Simulation summary

Within rev-vdW-DF2, an adlayer of atomic Ni on Ni/Si-terminated NiSi(010) (axes b < a < c) (supercell area of 1.16 nm²) (remark: not checked against measurements; the surface itself rearranges; at best metastable in rev-vdW-DF2; lies above a mixture of thinner and denser layers in rev-vdW-DF2) is found to have a mean formation energy per adsorbate (10.4 per nm², against Ni(s)) of -0.14 eV.
Within optB88-vdW//rev-vdW-DF2, a C2H5C5H4 overlayer on Al–Ru-terminated RuAl(110) (supercell area of 1.77 nm²) (remark: not checked against measurements; a forced packing, past saturation) is found to have a mean formation energy per adsorbate (4.5 per nm², against CH4(g) and H2(g)) of 6.43 eV.
CN-covered Ir(100) (supercell area of 1.19 nm²) was studied in RPBE//rev-vdW-DF2 (remark: lies above a mixture of thinner and denser layers in rev-vdW-DF2), where its mean formation energy per adsorbate (10.9 per nm², against CH4(g), NH3(g) and H2(g)) equals 3.27 eV.
an adlayer of atomic Al on Al/Cu-terminated θ-CuAl2(101) (supercell area of 1.41 nm²) was studied in r2SCAN+rVV10//rev-vdW-DF2 (remark: not checked against measurements; lies above a mixture of thinner and denser layers in rev-vdW-DF2), where its mean formation energy per adsorbate (6.4 per nm², against Al(s)) equals -0.03 eV, its mean formation energy per adsorbate (8.5 per nm², against Al(s)) equals -0.05 eV and its mean formation energy per adsorbate (10.7 per nm², against Al(s)) equals -0.05 eV.